Calculated properties

MgZn2S2Se (I-4m2) / WC / average volume per atom: 22 Å^3/atom
As2Se3 (P-3m1), +2.4% biaxial strain in (0001), no Poisson relaxation / rev-vdW-DF2 / calculated band gap: 0.3 eV; vs expt.: unstrained As2Se3 (amorphous): optical gap = 1.76 eV (Tauc plot)
ZrTiPtSe6 (P3m1) / r2SCAN+D3(BJ) (remark: without LO-TO splitting) / highest phonon wavenumber at q = 0 (without LO–TO splitting): 286 1/cm
Ga2Al2As3Sb (C2), -3% biaxial strain in (001), no Poisson relaxation / GFN1-xTB (tight binding) / strain energy Es: 17.15 meV per atom / half-trace of the in-plane stress tensor (compression negative): -3.731 GPa
Zn4O3S (I-42m), 12 GPa / DFT-r2SCAN / lowest zone-center optical phonon frequency (negative if imaginary): 103.7 1/cm / mean electronic dielectric constant ε∞: 4.807 / isotropically averaged refractive index n(λ → ∞): 2.192
Mg2HgZn2Te5 (R3m), 0.5 GPa / DFT-HSE06 / lowest zone-center optical phonon frequency (negative if imaginary): 19.19 1/cm
BeZn2STe2 (P63mc), -1.5% equibiaxial strain in (11-20) / DFT-PBEsol / strain energy Es: 3.964 meV per atom / half-trace of the in-plane stress tensor (compression negative): -1.844 GPa
GeSi8C (R3m), +1.5% biaxial strain in (10-10), no Poisson relaxation / DFT-r2SCAN (remark: without LO-TO splitting) / highest phonon wavenumber at q = 0 (without LO–TO splitting): 717 1/cm
RbNa2P (R-3m) / DFT-HSE06 / calculated direct band gap: 0.733 eV
SrGa4O7 (C2/c), ε = +1.6% along [001], all other strain components zero / DFT-HSE06 (remark: without LO-TO splitting) / highest phonon wavenumber at q = 0 (without LO–TO splitting): 826 1/cm
NbZn2Ga (P4/mmm) / DFT-HSE06 / bulk modulus B0: 134 GPa
MgPd2Ag3 (P6/mmm) / DFT-PBEsol / formation energy per atom: -0.1 eV/atom
Cd2Zn2Se3Te (R3m) / DFT-HSE06 / calculated direct band gap: 1.330 eV / harmonic average of the effective mass of holes over crystal directions: 0.290 mₑ
Sc4S (R-3m), 0.5 GPa / MS1 / calculated band gap: 0.0 eV
Ag2TiCl6 (R-3) / DFT-PBEsol / lowest zone-center optical phonon frequency (negative if imaginary): 35.29 1/cm / mean electronic dielectric constant ε∞: 5.969 / isotropically averaged refractive index n(λ → ∞): 2.443
Cu2CdI4 (I-42m) / GFN1-xTB (tight binding) (remark: without LO-TO splitting) / highest phonon wavenumber at q = 0 (without LO–TO splitting): 188 1/cm
WC (Cmcm) / mBEEF / calculated band gap: 0.0 eV; vs expt.: WC (P-6m2): band gap = 0 eV (a metal, no gap)
In3Al2P2As3 (R3m), +1% biaxial strain in (0001), no Poisson relaxation / DFT-PBEsol (remark: without LO-TO splitting) / highest phonon wavenumber at q = 0 (without LO–TO splitting): 420 1/cm
RbLiZnTe2 (P3m1) / MVS / calculated band gap: 2.0 eV
SrCd5 (P6/mmm) / PET-OMAD-S (machine-learned potential) / formation energy per atom: -0.2 eV/atom
In3AlAs4 (I-42m) / DFT-PBEsol / bulk modulus B0: 60 GPa
HfFeNiSi2 (I-4m2) / DFT-PBEsol (remark: without LO-TO splitting) / highest phonon wavenumber at q = 0 (without LO–TO splitting): 529 1/cm
Hg2Mg2S3Se (Pmm2) / HISS+SOC / CBM effective mass: 0.19 mₑ
TiSnS4 (P3m1) / HLE16 (remark: doubtful) / harmonic average of the effective mass of holes over crystal directions: 0.324 mₑ
MgZn3Se3Te (Amm2), +3% biaxial strain in (001), no Poisson relaxation / DD-r2SCANH / calculated band gap: 2.5 eV
ScSb3SeTe5 (Pm) / HSE06+D3(BJ) / calculated band gap: 0.7 eV
RbNa2AgO2 (Pnnm) / MACE-MPA-0 (machine-learned potential) / lowest zone-center optical phonon frequency (negative if imaginary): 42.15 1/cm
In2TeS (Pmn21), -1% uniaxial deformation along [001] / B3LYP / calculated direct band gap: 2.267 eV
BeZn4SeTe4 (Imm2), +1.5% biaxial strain in (100), no Poisson relaxation / DFT-r2SCAN / mean nearest-neighbour distance: 2.568 angstrom / shortest Zn nearest-neighbour distance: 2.516 angstrom / longest Zn bond length in the first coordination shell: 2.661 angstrom
Cd3Mg3S4Te2 (P3m1) / PET-OMat-S (machine-learned potential) / formation energy per atom: -0.8 eV/atom
GaAl3B2P6 (P3m1) / DFT-PBEsol (remark: without LO-TO splitting) / highest phonon wavenumber at q = 0 (without LO–TO splitting): 749 1/cm
CsCuSe (Cmcm), ε = +2.4% along [100], all other strain components zero / DFT (LDA) (remark: without LO-TO splitting) / highest phonon wavenumber at q = 0 (without LO–TO splitting): 347 1/cm